Relaxed structures from a DFT study of Bi on Ge's site in Ge4Se3S (P-1)

They can include metastable forms and reference structures, such as a clean host or a free molecule. Learned potentials proposed many of the starting structures, and made any amorphous part.

A periodic cell (BiGe31S8Se24, charge +1), relaxed in r2SCAN+rVV10:
64
Lattice="-11.7588 0.0165 -0.0215 3.5389 -2.9523 -10.8487 -3.7098 -11.5476 0.0072" pbc="T T T"
Bi -11.722 -13.455 -9.713
Ge -5.89 -13.41 -9.555
Ge -1.095 -7.661 -9.538
Ge -6.946 -7.645 -9.543
Ge -3.438 -10.571 -9.434
Ge -9.257 -10.528 -9.428
Ge 1.322 -4.875 -9.417
Ge -4.512 -4.802 -9.427
Se -2.617 -13.876 -9.226
Se -8.384 -13.813 -9.193
Se -5.957 -10.89 -9.224
Se -0.043 -10.787 -9.203
Se -9.43 -8.011 -9.223
Se -3.581 -8.044 -9.221
Se -7.034 -5.108 -9.2
Se -1.186 -5.148 -9.211
S -2.985 -10.925 -7.053
S -9.958 -5.15 -7.062
S -4.075 -5.147 -7.052
S -8.85 -10.906 -7.048
Se -6.531 -7.983 -7.034
Se -0.655 -7.999 -7.019
Se -7.607 -2.223 -6.981
Se -1.758 -2.216 -7.041
Ge -8.789 -13.317 -6.683
Ge -2.954 -13.334 -6.689
Ge -12.367 -10.51 -6.7
Ge -6.469 -10.522 -6.72
Ge -9.896 -7.563 -6.711
Ge -4.017 -7.561 -6.719
Ge -7.572 -4.781 -6.7
Ge -1.697 -4.753 -6.713
Ge -10.225 -9.733 -4.156
Ge -11.314 -3.952 -4.168
Ge -8.976 -1.166 -4.16
Ge -4.352 -9.736 -4.149
Ge -7.912 -6.924 -4.137
Ge -2.027 -6.912 -4.148
Ge -5.447 -3.963 -4.14
Ge -3.13 -1.164 -4.147
Se -4.308 -12.281 -3.869
Se -11.271 -6.483 -3.854
Se -10.175 -12.267 -3.842
S -7.848 -9.341 -3.801
S -1.964 -9.344 -3.83
Se -5.396 -6.501 -3.834
S -8.93 -3.572 -3.811
S -3.064 -3.571 -3.802
Se -10.76 -9.346 -1.652
Se -11.852 -3.587 -1.665
Se -9.428 -0.679 -1.67
Se -4.899 -9.346 -1.641
Se -2.475 -6.456 -1.642
Se -8.357 -6.45 -1.64
Se -5.965 -3.589 -1.644
Se -3.557 -0.683 -1.649
Ge -13.252 -9.682 -1.515
Ge -7.423 -9.7 -1.428
Ge -8.481 -3.914 -1.43
Ge -2.622 -3.924 -1.425
Ge -0.167 -1.107 -1.415
Ge -10.851 -6.812 -1.344
Ge -4.971 -6.808 -1.329
Ge -6.05 -1.066 -1.336

A periodic cell (BiGe31S8Se24, charge -1), relaxed in r2SCAN+rVV10:
64
Lattice="-11.7588 0.0165 -0.0215 3.5389 -2.9523 -10.8487 -3.7098 -11.5476 0.0072" pbc="T T T"
Bi -11.896 -14.15 -9.708
Ge -5.886 -13.474 -9.498
Ge -9.452 -10.536 -9.47
Ge -6.943 -7.736 -9.482
Ge -1.129 -7.567 -9.495
Ge 1.545 -4.621 -9.474
Ge -3.463 -10.566 -9.417
Se -2.903 -13.635 -9.346
Ge -4.288 -4.873 -9.345
Se -8.411 -13.873 -9.22
Se -5.995 -10.927 -9.236
Se -0.15 -10.86 -9.246
Se -9.454 -7.983 -9.224
Se -3.618 -8.008 -9.183
Se -1.299 -5.07 -9.19
Se -6.834 -5.235 -9.092
S -8.913 -10.937 -7.086
S -3.036 -10.869 -7.051
S -9.903 -5.052 -7.117
Se -6.55 -8.039 -6.972
Se -0.683 -7.915 -6.993
S -4.08 -5.157 -6.951
Se -7.621 -2.275 -6.982
Se -1.813 -2.195 -6.97
Ge -8.827 -13.348 -6.76
Ge -2.986 -13.305 -6.837
Ge -6.531 -10.584 -6.751
Ge -0.613 -10.496 -6.835
Ge -9.933 -7.462 -6.753
Ge -4.026 -7.585 -6.678
Ge -1.677 -4.763 -6.73
Ge -7.536 -4.791 -6.62
Ge -10.244 -9.728 -4.177
Ge -5.437 -3.982 -4.153
Ge 0.44 -3.96 -4.156
Ge -8.947 -1.165 -4.224
Ge -3.148 -1.172 -4.191
Ge -4.358 -9.666 -4.144
Ge -7.897 -6.92 -4.137
Ge -2.035 -6.898 -4.129
Se -4.328 -12.251 -3.922
Se -10.162 -12.263 -3.839
S -7.865 -9.344 -3.813
S -1.995 -9.316 -3.772
Se -11.272 -6.47 -3.835
Se -5.39 -6.501 -3.771
S -8.931 -3.578 -3.806
S -3.061 -3.572 -3.779
Se -10.778 -9.352 -1.672
Se -5.972 -3.579 -1.651
Se -11.855 -3.541 -1.662
Se -9.391 -0.678 -1.725
Se -3.545 -0.685 -1.67
Se -4.903 -9.356 -1.649
Se -8.363 -6.439 -1.635
Se -2.461 -6.436 -1.61
Ge -0.103 -1.073 -1.525
Ge -13.295 -9.684 -1.406
Ge -7.423 -9.694 -1.435
Ge -8.482 -3.902 -1.414
Ge -2.639 -3.891 -1.38
Ge -10.851 -6.833 -1.31
Ge -6.035 -1.054 -1.314
Ge -4.94 -6.841 -1.21

A periodic cell (BiGe31S8Se24, charge +1), relaxed in r2SCAN+rVV10 with forces of up to 0.11 eV/Å left:
64
Lattice="-11.7588 0.0165 -0.0215 3.5389 -2.9523 -10.8487 -3.7098 -11.5476 0.0072" pbc="T T T"
Ge -11.753 -13.465 -9.588
Ge -6.948 -7.641 -9.557
Ge -1.088 -7.646 -9.579
Ge -5.875 -13.422 -9.548
Ge -3.466 -10.566 -9.464
Ge -9.285 -10.549 -9.494
Ge 1.357 -4.814 -9.459
Ge -4.52 -4.796 -9.449
Se -0.064 -10.93 -9.306
Se -8.366 -13.805 -9.248
Se -2.491 -13.829 -9.235
Se -5.975 -10.897 -9.208
Se -9.44 -8.024 -9.248
Se -3.57 -8.04 -9.21
Se -7.04 -5.115 -9.235
Se -1.164 -5.129 -9.223
S -3.099 -10.982 -7.058
S -8.915 -10.909 -7.102
S -9.93 -5.12 -7.093
S -4.087 -5.14 -7.067
Se -7.614 -2.195 -7.081
Se -6.544 -7.972 -7.036
Se -0.618 -7.872 -7.032
Se -1.768 -2.233 -7.041
Ge -8.81 -13.324 -6.753
Ge -6.52 -10.503 -6.709
Ge -9.832 -7.512 -6.741
Ge -4.032 -7.548 -6.707
Ge -1.711 -4.755 -6.719
Ge -7.557 -4.742 -6.742
Ge 0.737 -1.861 -6.735
Bi -12.296 -10.543 -6.614
Ge -4.373 -9.753 -4.145
Ge -10.212 -9.73 -4.057
Ge -7.916 -6.905 -4.143
Ge -2.03 -6.915 -4.138
Ge 0.422 -3.959 -4.124
Ge -5.441 -3.944 -4.138
Ge -8.992 -1.173 -4.06
Ge -3.111 -1.163 -4.142
Se -11.271 -6.483 -3.853
Se -5.398 -6.49 -3.86
Se -10.175 -12.272 -3.804
Se -4.299 -12.282 -3.83
S -7.857 -9.33 -3.8
S -1.977 -9.349 -3.821
S -8.944 -3.558 -3.794
S -3.057 -3.574 -3.8
Se -4.882 -9.358 -1.655
Se -11.856 -3.577 -1.653
Se -10.758 -9.342 -1.614
Se -2.486 -6.461 -1.642
Se -8.355 -6.442 -1.64
Se -5.962 -3.592 -1.633
Se -9.442 -0.679 -1.613
Se -3.542 -0.683 -1.639
Ge -13.282 -9.686 -1.451
Ge -7.394 -9.703 -1.411
Ge -4.985 -6.828 -1.359
Ge -8.48 -3.913 -1.406
Ge -2.615 -3.925 -1.421
Ge -10.852 -6.8 -1.345
Ge -6.028 -1.07 -1.3
Ge -0.196 -1.07 -1.324

A periodic cell (BiGe31S8Se24, charge -1), relaxed in r2SCAN+rVV10:
64
Lattice="-11.7588 0.0165 -0.0215 3.5389 -2.9523 -10.8487 -3.7098 -11.5476 0.0072" pbc="T T T"
Ge -11.758 -13.494 -9.652
Ge -5.865 -13.45 -9.511
Ge -6.947 -7.71 -9.5
Ge -1.063 -7.667 -9.471
Se -0.013 -10.989 -9.369
Ge -9.206 -10.654 -9.436
Ge -3.501 -10.52 -9.352
Ge -4.541 -4.808 -9.441
Ge 1.325 -4.718 -9.392
Se -8.386 -13.817 -9.319
Se -6.048 -10.899 -9.344
Se -9.434 -8.09 -9.255
Se -3.589 -7.963 -9.291
Se -2.479 -13.721 -9.151
Se -7.065 -5.176 -9.238
Se -1.178 -5.115 -9.207
S -8.88 -10.98 -7.113
S -9.974 -5.158 -7.074
S -4.137 -5.113 -7.079
Se -7.491 -2.259 -7.138
S -3.599 -10.654 -6.993
Se -0.669 -8.078 -7.012
Se -6.48 -8.045 -7.018
Se -1.843 -2.182 -7.032
Ge -8.613 -13.335 -6.808
Ge -6.198 -10.621 -6.801
Ge -9.949 -7.612 -6.779
Ge -3.991 -7.531 -6.789
Ge -7.599 -4.809 -6.758
Ge -2.687 -12.881 -6.676
Bi -12.186 -11.043 -6.672
Ge -1.754 -4.657 -6.724
Ge -10.209 -9.734 -4.157
Ge -7.906 -6.954 -4.181
Ge -2.018 -6.941 -4.235
Ge -5.467 -3.937 -4.159
Ge 0.424 -3.93 -4.203
Ge -3.143 -1.137 -4.167
Ge -4.4 -9.716 -4.129
Ge -8.945 -1.18 -4.007
Se -11.271 -6.465 -3.891
Se -5.401 -6.484 -3.856
Se -10.15 -12.275 -3.752
Se -4.32 -12.253 -3.838
S -7.836 -9.35 -3.78
S -1.99 -9.364 -3.842
S -8.927 -3.555 -3.807
S -3.082 -3.552 -3.816
Se -10.792 -9.325 -1.679
Se -8.359 -6.449 -1.678
Se -2.479 -6.439 -1.704
Se -11.863 -3.565 -1.716
Se -5.952 -3.594 -1.65
Se -4.881 -9.344 -1.635
Se -9.459 -0.656 -1.604
Se -3.524 -0.674 -1.627
Ge -13.303 -9.637 -1.489
Ge -7.4 -9.691 -1.393
Ge -10.873 -6.798 -1.378
Ge -4.973 -6.802 -1.355
Ge -8.469 -3.932 -1.411
Ge -2.618 -3.918 -1.445
Ge -0.216 -1.065 -1.346
Ge -5.998 -1.071 -1.244

A periodic cell (BiGe31S8Se24, charge +1), relaxed in r2SCAN+rVV10:
64
Lattice="-11.7588 0.0165 -0.0215 3.5389 -2.9523 -10.8487 -3.7098 -11.5476 0.0072" pbc="T T T"
Ge -5.897 -13.413 -9.553
Ge -1.098 -7.671 -9.55
Ge -11.762 -13.42 -9.538
Ge -3.485 -10.535 -9.501
Ge -6.96 -7.653 -9.539
Ge -9.307 -10.556 -9.445
Ge -4.512 -4.795 -9.425
Ge 1.363 -4.834 -9.432
Se -8.381 -13.805 -9.214
Se -2.504 -13.828 -9.244
Se -5.991 -10.894 -9.23
Se -0.085 -10.91 -9.226
Se -9.46 -8.028 -9.236
Se -3.599 -8.013 -9.237
Se -7.033 -5.128 -9.217
Se -1.158 -5.149 -9.226
S -8.879 -10.909 -7.068
S -3.026 -10.914 -7.126
S -9.954 -5.144 -7.077
S -4.065 -5.147 -7.055
Se -6.536 -7.98 -7.027
Se -0.66 -8.002 -7.026
Se -7.594 -2.218 -7.02
Se -1.722 -2.217 -7.037
Ge -2.958 -13.322 -6.814
Ge -0.646 -10.508 -6.799
Ge -8.783 -13.314 -6.72
Ge -6.49 -10.517 -6.73
Ge -9.886 -7.561 -6.735
Ge -4.018 -7.568 -6.721
Ge -7.567 -4.774 -6.729
Ge -1.681 -4.77 -6.732
Bi -12.756 -12.632 -4.318
Ge -7.904 -6.906 -4.151
Ge -3.092 -1.184 -4.172
Ge -10.198 -9.667 -4.129
Ge -4.368 -9.735 -4.102
Ge -2.048 -6.948 -4.128
Ge -5.438 -3.961 -4.149
Ge 0.368 -4.016 -4.12
Se -4.28 -12.274 -3.786
Se -10.073 -12.214 -3.829
S -1.977 -9.371 -3.758
S -7.831 -9.311 -3.794
Se -11.303 -6.516 -3.836
Se -5.396 -6.497 -3.843
S -8.98 -3.679 -3.823
S -3.056 -3.582 -3.796
Se -5.978 -3.577 -1.657
Se -3.531 -0.681 -1.659
Se -10.762 -9.339 -1.634
Se -4.888 -9.348 -1.622
Se -2.479 -6.465 -1.629
Se -8.355 -6.444 -1.638
Se -11.861 -3.58 -1.643
Se -9.429 -0.651 -1.578
Ge -7.405 -9.695 -1.415
Ge -13.28 -9.649 -1.394
Ge -8.493 -3.924 -1.407
Ge -2.621 -3.931 -1.408
Ge -10.853 -6.814 -1.317
Ge -4.979 -6.817 -1.329
Ge -6.016 -1.063 -1.296
Ge -0.182 -1.076 -1.273

A periodic cell (BiGe31S8Se24, charge -1), relaxed in r2SCAN+rVV10:
64
Lattice="-11.7588 0.0165 -0.0215 3.5389 -2.9523 -10.8487 -3.7098 -11.5476 0.0072" pbc="T T T"
Ge -5.905 -13.393 -9.57
Ge -11.734 -13.381 -9.526
Ge -3.481 -10.48 -9.526
Ge -6.951 -7.684 -9.54
Ge -1.048 -7.639 -9.515
Ge -9.342 -10.559 -9.424
Ge -4.472 -4.772 -9.439
Ge 1.396 -4.803 -9.415
Se -2.484 -13.791 -9.252
Se -3.575 -7.96 -9.26
Se -8.383 -13.792 -9.178
Se -5.997 -10.877 -9.215
Se -0.097 -10.909 -9.154
Se -9.452 -8.025 -9.211
Se -6.993 -5.138 -9.244
Se -1.119 -5.11 -9.222
S -3.08 -10.812 -7.141
S -9.905 -5.125 -7.069
S -4.008 -5.14 -7.067
S -8.874 -10.911 -7.042
Se -6.511 -7.991 -7.039
Se -0.697 -7.909 -6.993
Se -7.631 -2.238 -7.014
Se -1.741 -2.19 -7.047
Ge -3.015 -13.181 -6.871
Ge -7.501 -4.781 -6.751
Ge -8.825 -13.304 -6.652
Ge -6.479 -10.518 -6.7
Ge -3.982 -7.558 -6.734
Ge -9.917 -7.541 -6.673
Ge -1.618 -4.771 -6.721
Ge -0.684 -10.489 -6.608
Bi -9.488 -1.224 -4.376
Ge -10.967 -3.882 -4.204
Ge -10.228 -9.852 -4.118
Ge -4.425 -9.66 -4.089
Ge -2.003 -6.914 -4.117
Ge -8.04 -6.801 -4.086
Ge -5.431 -3.959 -4.119
Ge -3.186 -1.163 -4.113
Se -5.46 -6.484 -3.857
S -8.586 -4.22 -3.896
Se -10.251 -12.38 -3.844
S -7.877 -9.49 -3.807
S -2.031 -9.319 -3.768
Se -11.269 -6.6 -3.844
S -3.019 -3.567 -3.829
Se -4.338 -12.183 -3.742
Se -11.719 -3.548 -1.746
Se -10.792 -9.452 -1.613
Se -4.939 -9.33 -1.622
Se -2.495 -6.43 -1.629
Se -5.88 -3.658 -1.621
Se -3.55 -0.773 -1.613
Se -9.497 -0.616 -1.591
Ge -7.478 -9.752 -1.5
Se -8.326 -6.648 -1.535
Ge -8.414 -4.086 -1.531
Ge -2.508 -3.893 -1.483
Ge -13.326 -9.651 -1.41
Ge -10.868 -6.925 -1.356
Ge -5.012 -6.791 -1.362
Ge -6.067 -1.125 -1.386
Ge -0.183 -1.077 -1.226

A periodic cell (BiGe31S8Se24, charge -1), relaxed in r2SCAN+rVV10:
64
Lattice="-11.7588 0.0165 -0.0215 3.5389 -2.9523 -10.8487 -3.7098 -11.5476 0.0072" pbc="T T T"
Ge -11.622 -13.456 -9.571
Ge -5.82 -13.43 -9.629
Ge -3.416 -10.538 -9.564
Ge -6.888 -7.716 -9.589
Ge -9.244 -10.602 -9.464
Ge -1.006 -7.686 -9.542
Ge -4.438 -4.819 -9.518
Ge 1.451 -4.888 -9.427
Se -2.381 -13.863 -9.299
Se -8.297 -13.83 -9.265
Se -5.921 -10.915 -9.255
Se -6.96 -5.181 -9.303
Se 0.004 -10.962 -9.2
Se -9.384 -8.076 -9.238
Se -3.523 -8.032 -9.245
Se -1.063 -5.169 -9.206
S -2.944 -10.909 -7.166
S -8.781 -10.954 -7.084
Se -6.468 -8.023 -7.076
S -9.854 -5.159 -7.083
S -4.015 -5.143 -7.122
Se -7.507 -2.279 -7.078
Se -1.682 -2.228 -7.097
Ge -2.944 -13.268 -6.955
Se -0.589 -8.046 -7.025
Ge -7.439 -4.824 -6.804
Ge -12.298 -10.569 -6.723
Ge -6.393 -10.559 -6.732
Ge -9.83 -7.58 -6.714
Ge -3.965 -7.549 -6.732
Ge -1.64 -4.773 -6.706
Ge -5 -1.825 -6.743
Bi -9.638 -1.816 -4.351
Ge -10.068 -9.898 -4.204
Ge -4.283 -9.687 -4.135
Ge -7.888 -6.955 -4.112
Ge -1.944 -6.91 -4.118
Ge -5.674 -3.919 -4.124
Ge -0.024 -3.796 -4.101
Ge -3.327 -1.159 -4.099
Se -9.996 -12.375 -3.859
Se -5.382 -6.481 -3.903
Se -11.217 -6.38 -3.867
S -8.275 -4.101 -3.949
Se -4.329 -12.186 -3.783
S -7.713 -9.442 -3.829
S -1.891 -9.342 -3.822
S -3.059 -3.523 -3.805
Se -10.691 -9.398 -1.729
Se -4.811 -9.313 -1.657
Se -9.379 -0.737 -1.659
Se -8.262 -6.615 -1.59
Se -2.441 -6.408 -1.647
Ge -8.38 -4.047 -1.598
Se -5.839 -3.639 -1.573
Se -11.865 -3.51 -1.641
Se -3.436 -0.725 -1.578
Ge -13.189 -9.755 -1.5
Ge -7.327 -9.711 -1.476
Ge -2.663 -3.84 -1.472
Ge -10.794 -6.874 -1.4
Ge -4.934 -6.781 -1.415
Ge -5.968 -1.089 -1.379
Ge -0.126 -1.005 -1.275

A periodic cell (BiGe71S18Se54, charge +1), relaxed in r2SCAN+rVV10:
144
Lattice="7.2487 8.5952 -10.8559 7.1351 8.7137 10.8612 10.3895 -8.62 10.8881" pbc="T T T"
S 5.509 6.378 -7.058
Se 7.862 9.292 -6.995
Ge 7.896 6.722 -6.717
Ge 7.561 4.606 -4.116
Ge 10.04 7.59 -4.128
Se 9.144 10.881 -3.857
Se 10.085 5.042 -3.841
S 12.424 7.962 -3.789
Se 4.708 2.154 -1.625
Se 10.587 2.159 -1.625
Se 7.118 5.06 -1.618
Se 12.994 5.069 -1.619
Se 9.496 7.938 -1.639
Se 11.939 10.845 -1.62
Ge 2.184 1.834 -1.425
Ge 8.064 1.829 -1.421
Ge 13.927 1.844 -1.413
Ge 6.972 7.596 -1.418
Ge 12.854 7.61 -1.413
Ge 11.787 13.391 -1.411
Ge 4.608 4.685 -1.333
Ge 10.487 4.695 -1.336
Ge 9.434 10.469 -1.32
Ge 11.927 1.056 1.346
Ge 17.827 1.032 1.38
Ge 6.065 1.057 1.358
Ge 8.497 3.912 1.44
Ge 14.335 3.94 1.39
Ge 10.855 6.823 1.356
Ge 16.726 6.817 1.354
Ge 13.291 9.685 1.445
Ge 15.656 12.589 1.363
Se 3.554 0.677 1.64
Se 9.43 0.671 1.646
Se 15.316 0.662 1.633
Se 5.969 3.592 1.645
Se 11.822 3.589 1.64
Se 8.345 6.455 1.632
Se 14.215 6.474 1.633
Se 10.764 9.357 1.642
Se 13.146 12.229 1.639
Se 17.734 3.567 1.653
Se 16.648 9.343 1.664
Se 15.564 15.126 1.656
S 4.144 -2.219 3.816
S 10.03 -2.228 3.824
S 3.057 3.56 3.797
S 8.932 3.559 3.813
S 14.779 3.56 3.765
S 7.853 9.329 3.813
S 13.724 9.32 3.816
Se 6.473 0.71 3.864
Se 12.346 0.7 3.863
Se 5.383 6.488 3.854
Se 11.256 6.486 3.862
Se 17.143 6.468 3.873
Se 16.058 12.244 3.87
Se 10.173 12.255 3.854
Ge 12.413 -1.87 4.149
Ge 6.531 -1.845 4.147
Ge 3.154 1.14 4.126
Ge 8.991 1.136 4.134
Ge 14.823 1.136 4.053
Ge 5.446 3.938 4.134
Ge 11.318 3.938 4.139
Ge 17.156 3.957 4.071
Ge 7.911 6.902 4.125
Ge 13.781 6.896 4.134
Ge 10.239 9.702 4.136
Ge 12.698 12.662 4.13
Ge 18.585 12.663 4.149
Ge 16.107 9.698 4.152
Bi 16.844 1.829 6.583
Ge 6.188 -3.981 6.744
Ge 8.654 -1.018 6.742
Ge 5.143 1.79 6.739
Ge 10.981 1.768 6.749
Ge 7.593 4.764 6.741
Ge 9.913 7.562 6.748
Ge 12.371 10.521 6.743
Ge 18.251 10.531 6.744
Ge 12.054 -4.011 6.773
Ge 14.48 -1.087 6.76
Ge 13.452 4.762 6.772
Ge 19.378 4.823 6.768
Ge 15.799 7.555 6.753
Se 8.713 -3.568 7.022
Se 14.576 -3.607 7.049
Se 7.66 2.21 7.023
Se 12.437 7.972 7.024
Se 18.317 7.976 7.032
S 16.894 -0.782 7.063
S 11.044 -0.646 7.077
Se 13.529 2.206 7.056
S 9.975 5.138 7.074
S 15.848 5.11 7.105
S 21.743 5.154 7.103
S 14.758 10.897 7.071
S 20.635 10.904 7.077
Se 9.207 -6.437 9.25
Se 8.133 -0.672 9.236
Se 10.567 2.228 9.242
Se 7.059 5.112 9.233
Se 9.472 8.007 9.241
Se 15.353 7.997 9.243
Se 11.616 -3.545 9.259
Se 14.003 -0.691 9.251
Se 16.42 2.241 9.315
Se 12.93 5.099 9.252
Se 18.815 5.108 9.257
Se 21.223 8.016 9.261
Ge 10.401 4.772 9.447
Ge 9.104 -3.904 9.523
Ge 11.472 -1.004 9.453
Ge 8.056 1.861 9.529
Ge 16.288 4.799 9.488
Ge 6.964 7.645 9.515
Ge 12.841 7.637 9.528
Ge 18.717 7.644 9.54
Ge 13.899 1.844 9.567
Ge 15.375 -1.788 12.242
Ge 14.285 3.989 12.239
Ge 20.163 3.971 12.238
Ge 13.029 -4.701 12.314
Ge 11.928 1.07 12.317
Ge 17.813 1.063 12.336
Ge 10.846 6.846 12.307
Ge 16.72 6.841 12.317
Ge 22.6 6.813 12.321
Se 12.864 -2.163 12.514
Se 15.284 0.747 12.525
Se 11.778 3.612 12.515
Se 17.655 3.606 12.521
Se 14.194 6.525 12.519
Se 20.074 6.508 12.522
S 12.368 0.708 14.686
Se 14.688 3.642 14.735
Ge 12.44 -1.712 15.003
Ge 14.756 1.091 15.016
Ge 17.214 4.059 15.011
Ge 14.432 -1.019 17.632
Ge 16.88 1.92 17.625
Se 16.95 -0.627 17.904
S 19.263 2.288 17.956

A periodic cell (BiGe71S18Se54, charge -1), relaxed in r2SCAN+rVV10:
144
Lattice="7.2487 8.5952 -10.8559 7.1351 8.7137 10.8612 10.3895 -8.62 10.8881" pbc="T T T"
S 5.532 6.372 -7.074
Se 7.831 9.287 -7.003
Ge 7.928 6.729 -6.756
Ge 10.347 9.73 -6.669
Ge 10.027 7.565 -4.091
Ge 12.338 10.366 -4.104
Ge 7.45 4.719 -4.041
Se 10.038 5.017 -3.868
S 6.917 7.323 -3.887
Se 8.963 10.733 -3.865
Se 4.264 4.883 -3.839
S 12.445 7.948 -3.798
Se 4.719 2.058 -1.581
Se 10.574 2.135 -1.605
Se 12.992 5.044 -1.631
Se 9.59 7.871 -1.595
Se 11.919 10.812 -1.614
Se 7.169 4.871 -1.497
Ge 7.054 7.441 -1.531
Ge 2.191 1.782 -1.418
Ge 8.03 1.776 -1.43
Ge 13.926 1.809 -1.433
Ge 4.62 4.601 -1.358
Ge 10.461 4.677 -1.385
Ge 12.877 7.587 -1.442
Ge 9.394 10.416 -1.395
Ge 11.754 13.35 -1.437
Ge 11.931 1.035 1.34
Ge 14.334 3.968 1.339
Ge 6.052 1.035 1.361
Ge 17.848 1.026 1.369
Ge 8.485 3.878 1.45
Ge 10.854 6.802 1.365
Ge 16.736 6.819 1.362
Ge 13.289 9.676 1.444
Ge 15.654 12.567 1.351
Se 15.317 0.654 1.585
Se 17.73 3.543 1.633
Se 11.819 3.572 1.626
Se 8.343 6.426 1.641
Se 14.206 6.492 1.612
Se 13.142 12.218 1.649
Se 15.577 15.107 1.612
Se 9.442 0.639 1.669
Se 3.551 0.66 1.677
Se 5.957 3.56 1.685
Se 10.764 9.337 1.656
Se 16.647 9.347 1.654
S 14.761 3.616 3.701
S 4.16 -2.252 3.806
S 10.074 -2.264 3.842
S 3.031 3.547 3.807
S 8.941 3.523 3.826
S 7.854 9.296 3.805
S 13.728 9.315 3.813
Se 6.48 0.678 3.869
Se 12.369 0.693 3.86
Se 5.374 6.461 3.851
Se 11.269 6.461 3.867
Se 17.115 6.49 3.863
Se 10.179 12.233 3.852
Se 16.059 12.232 3.851
Ge 14.824 1.225 3.973
Ge 11.331 3.908 4.129
Ge 17.16 3.928 4.147
Ge 7.903 6.869 4.133
Ge 13.797 6.891 4.124
Ge 19.649 6.857 4.14
Ge 18.578 12.632 4.143
Ge 6.539 -1.874 4.16
Ge 12.468 -1.896 4.17
Ge 8.992 1.102 4.154
Ge 5.416 3.912 4.168
Ge 10.24 9.675 4.151
Ge 16.114 9.684 4.16
Ge 12.709 12.653 4.166
Bi 16.362 1.708 6.561
Ge 6.194 -4.003 6.74
Ge 8.686 -1.05 6.732
Ge 14.935 -0.911 6.68
Ge 10.97 1.737 6.734
Ge 7.574 4.729 6.742
Ge 12.177 -4.062 6.754
Ge 19.309 4.631 6.761
Ge 13.405 4.834 6.802
Ge 9.914 7.521 6.759
Ge 21.642 7.505 6.762
Ge 15.717 7.6 6.827
Ge 12.419 10.504 6.782
Ge 18.221 10.508 6.771
Se 8.725 -3.601 7.012
S 11.081 -0.669 7.041
Se 7.634 2.183 7.017
Se 18.268 7.958 7.031
Se 13.49 2.282 7.119
S 9.96 5.092 7.079
S 21.703 5.083 7.088
S 15.784 5.158 7.108
Se 12.419 7.917 7.055
S 14.777 10.773 7.107
S 20.626 10.879 7.071
Se 9.211 -6.468 9.24
Se 11.679 -3.574 9.231
Se 8.175 -0.705 9.22
Se 14.144 -0.677 9.155
Se 10.561 2.198 9.231
Se 7.033 5.077 9.23
Se 18.779 5.056 9.245
Se 21.212 7.974 9.248
Se 16.381 2.264 9.301
Se 12.902 5.075 9.291
Se 15.35 7.927 9.326
Se 9.459 7.956 9.25
Ge 11.616 -1.03 9.393
Ge 9.162 -3.924 9.512
Ge 8.056 1.822 9.515
Ge 10.379 4.738 9.451
Ge 16.241 4.801 9.482
Ge 6.944 7.608 9.501
Ge 18.699 7.593 9.514
Ge 12.827 7.612 9.562
Ge 13.923 1.809 9.653
Ge 15.37 -1.827 12.224
Ge 20.171 3.944 12.23
Ge 14.3 3.959 12.249
Ge 13.006 -4.729 12.304
Ge 11.93 1.048 12.316
Ge 17.816 1.033 12.315
Ge 10.857 6.843 12.3
Ge 16.747 6.807 12.334
Ge 22.612 6.792 12.315
Se 12.858 -2.184 12.498
Se 15.283 0.712 12.522
Se 11.789 3.589 12.508
Se 17.662 3.577 12.521
Se 14.22 6.491 12.54
Se 20.091 6.483 12.523
S 12.368 0.687 14.688
Se 14.707 3.605 14.744
Ge 14.755 1.051 15.016
Ge 17.243 4.018 15.021
Ge 16.896 1.889 17.62
Se 16.923 -0.668 17.891
S 19.276 2.221 17.96
